Q: What does transition-state theory on r2SCAN+rVV10 give for dimethylbis(methylcyclopentadienyl)hafnium adsorbed on a full inhibitor layer of butanethiol (bound by BuSH + OH* → C4H9S* + H2O; 3.3 per nm²) on amorphous HfO2 with 6.7×10¹⁴ OH/cm² (1.19 nm² supercell) (remark: not checked against measurements; one patch of a glass that a learned potential made; with estimated vibrations)?
A: The Arrhenius activation energy of molecular desorption (250 °C) is 0.69 eV, the log10 of the prefactor of molecular desorption in s⁻¹ (250 °C) is 18.4, the log10 of the rate constant of molecular desorption in s⁻¹ (150 °C) is 10.1, the log10 of the rate constant of molecular desorption in s⁻¹ (250 °C) is 11.7 and the log10 of the rate constant of molecular desorption in s⁻¹ (350 °C) is 12.8.

Q: What does transition-state theory on optB88-vdW//r2SCAN+rVV10 give for tricarbonyl(trimethylenemethane)ruthenium adsorbed on a full inhibitor layer of butylphosphonic acid (bound by BuPO3H2 + OH* → PC4H10O3* + H2O; 3.4 per nm²), less one molecule per cell, on amorphous SiO2 with 4.1×10¹⁴ OH/cm² (1.45 nm² supercell) (remark: not checked against measurements; one patch of a glass that a learned potential made; the slab has a lower form; with estimated vibrations)?
A: The Arrhenius activation energy of molecular desorption (250 °C) is 0.83 eV, the log10 of the rate constant of molecular desorption in s⁻¹ (150 °C) is 7.6, the log10 of the rate constant of molecular desorption in s⁻¹ (250 °C) is 9.5 and the log10 of the rate constant of molecular desorption in s⁻¹ (350 °C) is 10.8.

Q: What does transition-state theory on ωB97M-V//r2SCAN+rVV10 give for MoO2Cl2 adsorbed on a full inhibitor layer of butylphosphonic acid (bound by BuPO3H2 + OH* → PC4H10O3* + H2O; 3.4 per nm²), less one molecule per cell, on amorphous TiO2 with 4.1 OH per nm² (1.46 nm² cell) (remark: not checked against measurements; one patch of a glass that a learned potential made; the reference layer relaxed to a lower form; with estimated vibrations)?
A: The Arrhenius activation energy of molecular desorption (400 °C) is 0.80 eV, the log10 of the rate constant of molecular desorption in s⁻¹ (250 °C) is 10.1, the log10 of the rate constant of molecular desorption in s⁻¹ (400 °C) is 11.9 and the log10 of the rate constant of molecular desorption in s⁻¹ (550 °C) is 13.0.

Task: estimate the transition-state theory on r2SCAN+rVV10 result for tricarbonyl(trimethylenemethane)ruthenium adsorbed on a full inhibitor layer of butanethiol (bound by BuSH + OH* → C4H9S* + H2O; 3.0 per nm²) on hydroxylated monoclinic ZrO2(-111), with 4.5 bridging OH per nm² (1.33 nm² cell) (remark: not checked against measurements; with estimated vibrations).
Answer: Arrhenius activation energy of molecular desorption (250 °C) 0.72 eV, log10 of the prefactor of molecular desorption in s⁻¹ (250 °C) 17.6, log10 of the rate constant of molecular desorption in s⁻¹ (150 °C) 9.0, log10 of the rate constant of molecular desorption in s⁻¹ (250 °C) 10.6 and log10 of the rate constant of molecular desorption in s⁻¹ (350 °C) 11.7

Q: What does transition-state theory on rev-vdW-DF2//r2SCAN+rVV10 give for isopropoxodimethylaluminium adsorbed on a full inhibitor layer of acetylacetone (enol) (bound by Hacac → C5H7O2* + ½ H2; 2.5 per nm²), less one molecule per cell, on Ru (0001), bare (1.57 nm² supercell) (remark: not checked against measurements; with estimated vibrations)?
A: The Arrhenius activation energy of molecular desorption (250 °C) is 1.39 eV, the log10 of the rate constant of molecular desorption in s⁻¹ (150 °C) is 3.0, the log10 of the rate constant of molecular desorption in s⁻¹ (250 °C) is 6.2 and the log10 of the rate constant of molecular desorption in s⁻¹ (350 °C) is 8.4.

Task: estimate the transition-state theory on rev-vdW-DF2//r2SCAN+rVV10 result for MoOCl4 adsorbed on a full inhibitor layer of ethanol (bound by EtOH + OH* → C2H5O* + H2O; 5.4 per nm²), less one molecule per cell, on amorphous Al2O3 with 7.2×10¹⁴ OH/cm² (1.11 nm² supercell) (remark: not checked against measurements; one patch of a glass that a learned potential made; the slab has a lower form; with estimated vibrations).
Answer: Arrhenius activation energy of molecular desorption (400 °C) 0.73 eV, log10 of the rate constant of molecular desorption in s⁻¹ (250 °C) 10.4, log10 of the rate constant of molecular desorption in s⁻¹ (400 °C) 12.0 and log10 of the rate constant of molecular desorption in s⁻¹ (550 °C) 13.0

Task: estimate the transition-state theory on r2SCAN+rVV10 result for tetrakis(dimethylamido)zirconium adsorbed on a full inhibitor layer of acetylacetone (enol) (bound by Hacac → C5H7O2* + ½ H2; 2.7 per nm²), less one molecule per cell, on bare Cu(111) (1.48 nm² cell) (remark: not checked against measurements; the inhibitors move aside, over an unknown barrier; with estimated vibrations).
Answer: Arrhenius activation energy of molecular desorption (250 °C) 1.17 eV, log10 of the prefactor of molecular desorption in s⁻¹ (250 °C) 22.9, log10 of the rate constant of molecular desorption in s⁻¹ (150 °C) 9.0 and log10 of the rate constant of molecular desorption in s⁻¹ (250 °C) 11.6

Q: What does transition-state theory on ωB97M-V//r2SCAN+rVV10 give for bis(ethylcyclopentadienyl)ruthenium adsorbed on (0001) surface of β-Si3N4 with 6.0 OH and 6.0 NH groups per square nanometre (1.50 nm² supercell) (remark: not checked against measurements; the slab has a lower form)?
A: The Arrhenius activation energy of molecular desorption (250 °C) is 0.86 eV, the log10 of the rate constant of molecular desorption in s⁻¹ (150 °C) is 7.5, the log10 of the rate constant of molecular desorption in s⁻¹ (250 °C) is 9.5, the log10 of the rate constant of molecular desorption in s⁻¹ (350 °C) is 10.8 and the log10 of the rate constant of molecular desorption in s⁻¹ (450 °C) is 11.7.

Q: What does transition-state theory on rev-vdW-DF2//r2SCAN+rVV10 give for HfCl4 adsorbed on a full inhibitor layer of acetylacetone (enol) (bound by Hacac + OH* → C5H7O2* + H2O; 2.5 per nm²) on amorphous-like RuO2 layer on Ru(0001) with 3.8 surface OH per nm² (modelling Ru's native oxide) (1.57 nm² supercell) (remark: not checked against measurements; its electronic state is in doubt; one patch of a glass that a learned potential made; with estimated vibrations)?
A: The Arrhenius activation energy of molecular desorption (250 °C) is 1.35 eV, the log10 of the rate constant of molecular desorption in s⁻¹ (150 °C) is 2.6, the log10 of the rate constant of molecular desorption in s⁻¹ (250 °C) is 5.7 and the log10 of the rate constant of molecular desorption in s⁻¹ (350 °C) is 7.8.

Task: estimate the transition-state theory on HSE06-D3(BJ)//r2SCAN+rVV10 result for GeCl4 adsorbed on buckled-dimer p(2×2) phase of the clean Si0.5Ge0.5 (100) face (1.22 nm² supercell) (remark: not checked against measurements; one random arrangement of the alloy).
Answer: Arrhenius activation energy of molecular desorption (250 °C) 0.57 eV, log10 of the rate constant of molecular desorption in s⁻¹ (150 °C) 8.9, log10 of the rate constant of molecular desorption in s⁻¹ (250 °C) 10.2, log10 of the rate constant of molecular desorption in s⁻¹ (350 °C) 11.1 and log10 of the rate constant of molecular desorption in s⁻¹ (450 °C) 11.7

Q: What does transition-state theory on rev-vdW-DF2//r2SCAN+rVV10 give for MoOCl4 adsorbed on a full inhibitor layer of butanethiol (bound by BuSH → C4H9* + S* + ½ H2; 2.7 per nm²), less one molecule per cell, on W (110), bare (1.48 nm² supercell) (remark: not checked against measurements; with estimated vibrations)?
A: The Arrhenius activation energy of molecular desorption (400 °C) is 4.48 eV, the log10 of the rate constant of molecular desorption in s⁻¹ (250 °C) is -25.2, the log10 of the rate constant of molecular desorption in s⁻¹ (400 °C) is -15.5 and the log10 of the rate constant of molecular desorption in s⁻¹ (550 °C) is -9.5.

Task: estimate the transition-state theory on r2SCAN+rVV10 result for SiCl4 adsorbed on p(2×2) asymmetric-dimer structure of clean Ge(100) (1.28 nm² supercell).
Answer: Arrhenius activation energy of molecular desorption (250 °C) 0.32 eV, log10 of the prefactor of molecular desorption in s⁻¹ (250 °C) 15.6, log10 of the rate constant of molecular desorption in s⁻¹ (150 °C) 11.7, log10 of the rate constant of molecular desorption in s⁻¹ (250 °C) 12.5 and log10 of the rate constant of molecular desorption in s⁻¹ (350 °C) 12.9